Calculated properties

Task: estimate the LAK on r²SCAN geometries result for an H on metal at an O vacancy holding one H (charge +1) in amorphous oxide with a metal composition of In:Ga:Zn = 1:3:2 (remark: such values missed their lab check, which had only other elements; a learned potential made the glass).
Answer: ²H nuclear quadrupole coupling constant C_Q (mean absolute value, 17 sites) 0.064 MHz, ²H C_Q magnitude (min. of 17 sites) 0.033 MHz, maximum magnitude of the ²H quadrupolar coupling constant C_Q over 17 sites 0.093 MHz, 1σ spread in the magnitude of C_Q(²H) across 17 sites 0.015 MHz, size of the quadrupole coupling C_Q of ²H (mean over the 4 sites where it's bonded to 2 Ga) 0.068 MHz and size of the quadrupole coupling C_Q of ²H (mean over the 4 sites where it's bonded to 1 Ga and 1 Zn) 0.079 MHz

Q: What does r²SCAN with HSE06 band edges give for a Ti(i) center in GeSi3 (space group P-4m2, #115) (ordered alloy, under the most favorable growth conditions for the defect, Δμ_Ti = -1.66 eV relative to the elemental phase) (remark: not converged with the cell's size; a lower state may be missing; not checked against measurements)?
A: The E_f(q = 0, E_F = E_VBM) is 3.15 eV.

Q: What does HSE06-D3(BJ)//r²SCAN+rVV10 give for the reaction N-H* + Hf(NMe2)4 → N-Hf(NMe2)3* + HNMe2 (Hf(NMe2)4 = tetrakis(dimethylamido)hafnium) at a full inhibitor layer of (dimethylamino)trimethylsilane (bound by SiMe3(NMe2) + H* → SiC3H9* + C2H7N; 2.0 per nm²) on beta-Si3N4 (0001) with 6.0 OH and 6.0 NH groups per nm² (surface cell area 1.50 nm²) (remark: not checked against measurements; from a constrained structure, not a true saddle; the slab has a lower form)?
A: The TS energy relative to separated reactants is 5.29 eV, the energy barrier with respect to the adsorbed state is 5.88 eV and the ΔE‡ shift of the TS level by the inhibitor (inhibited − uninhibited, best site on each) is 5.62 eV.

Q: What does scalar-relativistic Hartree-Fock give for the isolated neutral B–Co diatomic system (for the lowest-energy unrestricted determinant found) (remark: unlike r2SCAN's)?
A: The excess of α over β electrons at an interatomic distance of 1.1 Å is 2 and the excess of α over β electrons at an interatomic distance of 1.2 Å is 2.

Q: What does ωB97X-D3(BJ) give for gaseous Al(O)H⁺ (doublet, cation of: hydridooxoaluminium)?
A: The zero-point energy E_ZP is 0.233 eV.

Q: What does transition-state theory with Eckart tunneling on r²SCAN-D4//ωB97X-D3(BJ) give for the gas-phase reaction WCl5 + Si(OH)(OSiH3)3 → W(OSi(OSiH3)3)Cl4 + HCl (second reactant: a molecular model of a lone silanol; surface modeled: silica) (remark: not checked against measurements; overstated, as the saddle lies below the reactants; strong spin-orbit coupling is left out)?
A: The log10(k_∞/cm³ molecule⁻¹ s⁻¹) at 100 °C is -14.8, the log10(k_∞/cm³ molecule⁻¹ s⁻¹) at 200 °C is -15.2, the log10(k_∞/cm³ molecule⁻¹ s⁻¹) at 300 °C is -15.5 and the log10(k_∞/cm³ molecule⁻¹ s⁻¹) at 400 °C is -15.6.

Q: What does r2SCAN give for the 90 O atoms in a-InZnO (In:Zn = 1:1) (defect-free quenched configuration #1) (remark: such values missed their lab check; a learned potential made the glass)?
A: The mean absolute ¹⁷O NQCC (C_Q) over all O nuclei is 2.57 MHz, the average absolute nuclear quadrupole coupling constant (C_Q) of ¹⁷O for the 18 sites with 3-fold metal coordination is 4.28 MHz and the average absolute nuclear quadrupole coupling constant (C_Q) of ¹⁷O for the 71 sites with 4-fold metal coordination is 2.15 MHz.

Q: What does ωB97M-V//ωB97X-D3(BJ) give for the dissociation of Si(O)H(OH)⁻ into SiO(OH)⁻ and H in the gas phase (remark: not checked against measurements)?
A: The dissociation energy at 0 K is 1.59 eV.

Task: estimate the HSE06 on r²SCAN+rVV10 geometries result for Lu-doped layered hexagonal AlN (33.3% of cation sites, layers held flat) (pinned to the wurtzite polymorph's (0001) surface mesh, biaxial in-plane strain of +2%, cation disorder from a single Al32Lu16N48 SQS) (remark: this method missed its lab check).
Answer: calculated energy band gap (counting any defect levels) 2.53 eV

Q: What does r²SCAN+rVV10 give for wz-AlN with a cation-site Y concentration of 41.7% (relaxed lattice parameters and positions (zero stress), one Al28Y20N48 SQS, no configurational averaging) (remark: this method missed its lab check)?
A: The high-frequency relative permittivity ε_∞ perpendicular to c is 5.37 and the high-frequency dielectric constant parallel to the c axis is 5.43.

Task: estimate the HISS result for N on O's site in amorphous InGaZnO4 (cooled at 270 K/ps) (at an O site originally bonded to Zn at 1.89 Å, Zn at 1.95 Å, Zn at 2.10 Å, In at 2.17 Å, Fermi level at the conduction band minimum, against ½N2 and ½O2) (remark: a learned potential made the glass; not checked against measurements, and a related check on crystals missed; a single hole may be bound too weakly; one site in one model).
Answer: E_f (q = 0) 4.69 eV

Q: What does B3LYP-D4/C-PCM give for the first transition state in the aqueous cleavage of the Ge-Cl bond of Ge(OH)3-Cl by OH⁻ (3 further explicit waters, etchant at 1 mol/L, associative path; at this point: Ge-O forms)?
A: The r(Ge–Cl_leaving) is 2.278 Å, the imag. freq. (abs. value) is 55 cm-1, the length of the forming Ge–O bond is 2.558 Å and the ∠(incoming group···central atom–leaving group) is 170 degrees.

Q: What does ωB97M-V/SMD//B3LYP-D4 with no outer waters give for the aqueous equilibrium [In(H2O)6]³⁺ + C6H6NO6³⁻ ⇌ [In(C6H6NO6)(H2O)3] + 3 H2O (ligand, in any protonation state: nitrilotriacetate) (remark: this method missed its lab check; the method's mean absolute error on like measurements is 8.1 log units)?
A: The common logarithm of the equilibrium binding constant at 25 °C is 43.6 and the ΔG° of reaction at 25 °C is -248.7 kJ mol⁻¹.

Q: What does rev-vdW-DF2 give for AlCl3 on clean RuAl(110) (1.00 intact molecules per nm²) (remark: the same calculation in r2SCAN+rVV10 missed its lab check; counts from the monomer, though the vapour can be largely dimers; at best metastable, as a reacted form is lower in r2SCAN+rVV10)?
A: The E_ads (negative for stable adsorption) is -2.30 eV.

Q: What does optB88-vdW//rev-vdW-DF2 give for NH2 overlayer on W(110) (supercell area of 1.14 nm²)?
A: The E_f per adsorbate at 0.9 nm⁻² (average, referenced to NH3(g) and H2(g)) is -1.36 eV, the E_f per adsorbate at 3.5 nm⁻² (average, referenced to NH3(g) and H2(g)) is -1.36 eV, the E_f per adsorbate at 5.3 nm⁻² (average, referenced to NH3(g) and H2(g)) is -1.34 eV, the E_f per adsorbate at 7.0 nm⁻² (average, referenced to NH3(g) and H2(g)) is -1.34 eV, the E_f per adsorbate at 7.9 nm⁻² (average, referenced to NH3(g) and H2(g)) is -1.22 eV and the E_f per adsorbate at 8.8 nm⁻² (average, referenced to NH3(g) and H2(g)) is -1.13 eV.

Q: What does r²SCAN+rVV10 give for XeF2 adsorbed on α-quartz SiO2(0001) with 9.7 geminal silanols per nm² (coverage 0.70 per nm², intact)?
A: The Bader net charge on the adsorbed molecule or its fragments is 0.00 e and the vacuum-level change caused by the adsorbate is -0.04 eV.

Q: What does LDA give for Gd-doped polar orthorhombic Hf0.5Zr0.5O2 (Pca2₁) with Gd on 12.5% of cation sites and charge-compensating vacancies on 3.12% of O sites ((001) growth plane, 0% biaxial strain, disorder represented by a single quasi-random Hf14Zr14Gd4O62 supercell) (remark: not checked against measurements)?
A: The tr(ε^S)/3 (static, relative) is 24.2, the clamped out-of-plane dielectric constant of the film (static) is 27.1, the direction-averaged optical permittivity is 5.17, the clamped static relative permittivity along a (long axis) is 20.8, the clamped static relative permittivity along b is 24.8 and the static dielectric constant along the polar c axis at fixed strain is 27.1.

Task: estimate the r²SCAN+rVV10 result for tetragonal (P42/nmc) HfO2:La,F with La at a cation-site fraction of 12.5% and F at an anion-site fraction of 6.25% (relaxed lattice parameters and positions (zero stress), one Hf28La4O60F4 SQS, no configurational averaging) (remark: the tetragonal cell is distorted, and is tetragonal only on average).
Answer: Bader charge of La (average) 2.15 e, Bader charge of Hf (average) 2.73 e, Bader charge of O (average) -1.37 e and Bader charge of F (average) -0.81 e

Task: estimate the r²SCAN+rVV10 result for the reaction Ge2H6(g) + H* → GeH3* + GeH4(g) (exchange with a surface group; the molecule's Ge atom gives one of its own H atoms to the leaving group, and takes the surface's) at a surface Si atom at a step's edge on hydrogen-terminated Si(001)-2×1 surface with SB steps in the non-rebonded configuration (4.73 nm² supercell) (remark: not checked against measurements).
Answer: adsorption energy before reaction, E(adsorbed) − E(separated) -0.32 eV, energy of the separated products relative to the separated reactants 0.00 eV, ΔE_rxn from the separated reactants to the adsorbed products, prior to desorption -0.20 eV and energy of desorption of the gaseous product 0.20 eV

Q: What does a collision-limit estimate on r²SCAN-D4//PBE0-D3(BJ) give for the gas-phase reaction Hf(NMe2)3(O2CH) → Hf(NMe2)3 + O2CH (remark: not checked against measurements; the functionals disagree widely)?
A: The log10 of the upper-bound first-order rate constant (s⁻¹) in the high-pressure limit at 200 °C is -38.5, the log10 of the upper-bound first-order rate constant (s⁻¹) in the high-pressure limit at 300 °C is -28.4 and the log10 of the upper-bound first-order rate constant (s⁻¹) in the high-pressure limit at 400 °C is -21.3.

Q: What does ωB97M-V//ωB97X-D3(BJ) give for the gas-phase ion-pair formation e⁻ + AlEtCl → AlCl⁻ + C2H5⁺ + e⁻ (remark: not checked against measurements)?
A: The 0 K thermochemical threshold energy is 9.08 eV.

Task: estimate the ωB97M-V//PBE0-D3(BJ) result for gaseous RuF4.
Answer: triplet energy relative to the quintet 44.4 kJ mol⁻¹ and energy of the singlet relative to the quintet 39.6 kJ/mol

Q: What does unimolecular rate theory on r²SCAN-D4//PBE0-D3(BJ) give for gaseous cyclo[C(C(CH3)2)CHCHC(CH2)CHCH] (10 Pa in a N2 background of 100 Pa) (remark: the same calculation in ωB97M-V missed its lab check on main-group rates; faster routes may be missing)?
A: The log10(k_max / s⁻¹) for total one-step unimolecular decomposition at 100 °C, with k_max an upper bound is -20.4, the log10(k_max / s⁻¹) for total one-step unimolecular decomposition at 200 °C, with k_max an upper bound is -12.5, the log10(k_max / s⁻¹) for total one-step unimolecular decomposition at 300 °C, with k_max an upper bound is -7.3, the log10(k_max / s⁻¹) for total one-step unimolecular decomposition at 400 °C, with k_max an upper bound is -3.6 and the T at which k_uni,max = 0.01 s⁻¹ (upper bound, all one-step unimolecular decomposition channels) is 455 °C.

Q: What does PW6B95-D3(BJ)//ωB97X-D3(BJ) give for the gas-phase abstraction Ir(MeCp)(cod) + H → Ir(cyclo[C(CH2)CHCHCHCH])(cod) + H2 (cod: 1,5-cyclooctadiene) (remark: the same calculation in ωB97M-V missed its lab check on activation energies)?
A: The enthalpy barrier at 298 K with respect to the free reactants on the doublet potential energy surface is 17.7 kJ mol⁻¹.

Task: estimate the ωB97M-V//ωB97X-D3(BJ) result for gaseous GeH(NMe3) (name: hydrido(trimethylamine)germanium) (remark: not checked against measurements).
Answer: adiabatic IE 5.91 eV

Q: What does r2SCAN give for an H atom (neighbours Zn at 1.67 Å (which has 3 O), In at 1.84 Å (5 O); nearest O at 2.46 and 2.65 Å) at an O vacancy holding one H (charge -1; as H on metal; the missing O was bonded to 1 In and 3 Zn; nearest metals Zn at 1.6 Å, Zn at 1.8 Å, In at 2.0 Å, Zn at 2.2 Å and Zn at 3.1 Å) in amorphous oxide with a metal composition of In:Ga:Zn = 5:1:6 (remark: such values missed their lab check, which had only other elements; a learned potential made the glass; it may ionize in a larger cell; metals trap two of the electrons, and in HSE06 such forms are almost never as stable as charge +1)?
A: The ²H NMR quadrupolar coupling parameter C_Q is 0.076 MHz and the EFG tensor asymmetry is 0.22.

Task: estimate the harmonic transition-state theory on r²SCAN+rVV10//rev-vdW-DF2 result for the H-transfer step from adsorbed SiH3 to the Mo(321) surface, SiH3* → SiH2* + H* (remark: the same calculation in rev-vdW-DF2 missed its lab check on barriers).
Answer: decadic logarithm of the forward rate coefficient in s⁻¹ at 200 °C 12.8, decadic logarithm of the forward rate coefficient in s⁻¹ at 300 °C 12.9, decadic logarithm of the forward rate coefficient in s⁻¹ at 400 °C 13.0 and common logarithm of the rate constant of the back reaction in s⁻¹ per site, at 300 °C and unit coverages 7.7

Q: What does r2SCAN give for O vacancy close to the Si(001)/Si4O5N2 interface (0.3 Å into the amorphous Si4O5N2 from interface 1, total charge 0, reaction: Si-Si + H2 → Si-H + H-Si) (remark: one path at one site in one model; not checked against measurements)?
A: The E_a (forward) is 1.40 eV, the backward barrier is 2.22 eV and the ΔE_rxn is -0.82 eV.

Task: estimate the r²SCAN-D4//ωB97X-D3(BJ) result for gaseous Zr(iPr)(OMe)3 (name: isopropyltrimethoxozirconium) (remark: not checked against measurements).
Answer: vertical ionization energy 7.54 eV and adiabatic IE 6.82 eV

Q: What does r2SCAN give for Mn(Ni)–V(Ni) in MnP-type NiSi (lowest-energy state along the hop path) (remark: a rival form or path lies close; not checked against measurements)?
A: The lowest principal elastic dipole moment (positive sign: defect expands the lattice) is -5.8 eV, the intermediate eigenvalue of the elastic dipole tensor (positive for lattice expansion) is -3.2 eV and the maximum eigenvalue of the elastic dipole tensor P_ij (positive = expansive) is 0.0 eV.

Q: What does harmonic transition-state theory on rev-vdW-DF2 give for the dissociation step *CH2C → *CH2 + *C on the (110) facet of NiAl terminated by both Al and Ni (remark: this method missed its lab check on barriers)?
A: The decadic logarithm of the forward rate coefficient in s⁻¹ at 200 °C is -4.4, the decadic logarithm of the forward rate coefficient in s⁻¹ at 300 °C is -1.4, the decadic logarithm of the forward rate coefficient in s⁻¹ at 400 °C is 0.7 and the common logarithm of the rate constant of the back reaction in s⁻¹ per site, at 300 °C and unit coverages is 5.3.

Task: estimate the HSE06 result for F(O)–H(i) in wurtzite BeO (energetically preferred configuration in each charge state) (remark: the pair may not be bound; not checked against measurements).
Answer: (2+/0) charge transition level above the VBM 4.36 eV, dε(+2/0)/dP, referenced to the VBM 1 meV/GPa and pressure coefficient of E_C − ε(+2/0) 49 meV/GPa